First-principles data

Compound, Symmetry, Case, Theory, Remark, Result
tetragonal KCdSb, P4/nmm, "Tm_Cd, in the growth that favours it most", r2SCAN+rVV10 with HSE06 band edges, further charges may be stable, "formation energy (charge +1, Fermi level at VBM) -0.09 eV; formation energy (charge 0, Fermi level at VBM) 0.27 eV"
KNa2FeO3, Pnma, "(110) surface, ending in KFeO over Na4O4", r2SCAN+U, -, energy of occupied surface states above the valence band maximum 0.39 eV; bulk CBM minus lowest unoccupied surface-state energy 1.57 eV; half the trace of the surface stress tensor (tensile positive) 0.1 N/m
monoclinic InSbSe, Pm, "F_Se, site 1b at 0.08 0.5 0.81", r2SCAN+rVV10 with HSE06 band edges, -, ZPL energy for hole capture by the -1 charge state 0.70 eV; lattice relaxation energy for hole capture by the -1 charge state 0.36 eV; average phonon energy for hole capture in charge state -1 14 meV; lower bound on the Huang–Rhys factor S for hole capture in charge state -1 25.5; classical activation barrier to radiationless hole capture at a centre of charge -1 0.08 eV; vertical emission energy for radiative hole capture by the -1 state 0.35 eV
Al0.633B0.367N, P63mc, statistically disordered mixed crystal, r²SCAN, -, volume per atom 8.7 Å³/atom
orthorhombic YbSb2S4, Pnma, "(100) surface plane, S termination above YbS and Sb", r²SCAN, -, work function Φ 5.39 eV
Ga1.25Al0.75Se3, Cc, statistically disordered mixed crystal, HSE06, -, "Ec(k ≈ (0.36, 1, −0.37)) − E_VBM 2.66 eV; Eg to the CB edge at the BZ-boundary k-point (0.5, 0.5, −0.5) 2.76 eV; Eg to the CB edge at the BZ-boundary k-point (0, 1, 0) 2.94 eV"
chalcopyrite beryllium silicon nitride, -, "Si_N, in the growth that favours it most", r2SCAN with HSE06 band edges, -, "formation energy (charge +3, Fermi level at VBM) 0.59 eV; formation energy (charge +2, Fermi level at VBM) 2.20 eV; formation energy (charge +1, Fermi level at VBM) 4.29 eV; formation energy (charge 0, Fermi level at VBM) 7.08 eV; formation energy (charge -1, Fermi level at VBM) 10.88 eV"
rhombohedral BaAg6F12, R-3m, "(10-11) surface plane, half a layer of BaF2 termination above F, from the bulk band edges", r²SCAN, -, valence band maximum below the vacuum level 5.97 eV
monoclinic InGeS3, C2/m, -, r2SCAN+rVV10, -, overall nucleus-to-nucleus thickness of the 2D sheet 8.62 Å; repeat distance per layer in the bulk 10.10 Å; shortest interlayer contact 3.50 Å
monoclinic Ge2SiS4, P21/c, Si_i, HSE06, -, (2+/0) charge transition level above the VBM 1.57 eV; (2+/0) charge transition level below the CBM 1.47 eV; (0/2-) charge transition level above the VBM 1.88 eV; (0/2-) charge transition level below the CBM 1.16 eV
monoclinic Sr2CaMoO6, P21/c, La_Sr, r2SCAN with HSE06 band edges, "further charges may be stable; Its formation energy is below zero at every Fermi level, so either the crystal takes up this defect in bulk, or a competing phase that would limit it isn't listed", number of unpaired electrons in the +1 charge state 0.00; number of unpaired electrons in the 0 charge state 1
tetragonal AgCd2AlO4, I-42m, "N_O, in equilibrium with the phases into which the crystal would decompose", r2SCAN with HSE06 band edges, further charges may be stable, defect formation energy at mid-gap 4.51 eV
monoclinic Zn3SeS2, Cc, "Al_Zn, site 4a at 0 0.08 0, in the growth that favours it most", r2SCAN with HSE06 band edges, -, defect formation energy at mid-gap -0.21 eV
monoclinic VSbO5, C2/c, "(11-1) surface plane, half a layer of Sb termination above O, from the bulk band edges", r²SCAN, -, valence band maximum below the vacuum level 7.31 eV
orthorhombic Ba2Ge, Pnma, "Na_Ba, site 4c at 0.15 0.25 0.58, in the growth that favours it most", r2SCAN with HSE06 band edges, -, "formation energy (charge 0, Fermi level at VBM) 0.41 eV; formation energy (charge -1, Fermi level at VBM) 0.42 eV"
monoclinic Ag3BiCd2O6, C2/m, "H_i, in equilibrium with the phases into which the crystal would decompose", r2SCAN with HSE06 band edges, further charges may be stable, "formation energy (charge +1, Fermi level at VBM) -0.04 eV"
orthorhombic Sb2TeS5, Cmcm, -, r2SCAN+rVV10, -, exfoliation energy per unit area 16.5 meV/Å²; exfoliation energy per atom 68 meV atom⁻¹; exfoliation energy from a more stable stacking 23.6 meV/Å²
orthorhombic distrontium germanide, -, "(101) surface plane, SrGe termination above Sr", r²SCAN, -, calculated Eg(surface) 0.00 eV
SrGeTeO6, P312, "(11-20) surface, ending in 2 O over O", r²SCAN, -, energy of occupied surface states above the valence band maximum 0.97 eV; bulk CBM minus lowest unoccupied surface-state energy 0.56 eV; half the trace of the surface stress tensor (tensile positive) 1.0 N/m
ZnTa2O6, Pbcn, "Ti on Ta's site, site 4c at 0 0.78 0.25, in the growth that favours it most", r2SCAN with HSE06 band edges, further charges may be stable, defect formation energy at mid-gap 0.26 eV
CaBr2·6H2O, P321, "Cl on O's site, site 3e at 0.3 0 0", r2SCAN+rVV10 with HSE06 band edges, -, (+/-) charge transition level above the VBM 1.99 eV; (+/-) charge transition level below the CBM 3.38 eV
In2O3, -, "V migration by the interstitial mechanism, bixbyite, charge +3, unpaired electrons: 2", HSE06, this method missed its lab check, migration energy for three-dimensional diffusion 1.62 eV
tetragonal InAlSb2, I-42d, Sb_i, r2SCAN+rVV10 with HSE06 band edges, further charges may be stable, (3+/+) charge transition level above the VBM 0.17 eV; (3+/+) charge transition level below the CBM 1.16 eV; (+/0) charge transition level above the VBM 0.37 eV; (+/0) charge transition level below the CBM 0.96 eV; (0/-) charge transition level above the VBM 0.83 eV; (0/-) charge transition level below the CBM 0.50 eV
normal spinel Mg2TiO4, Fd-3m, Cl on O's site, r2SCAN with HSE06 band edges, further charges may be stable, number of unpaired electrons in the +1 charge state 0.00; number of unpaired electrons in the 0 charge state 1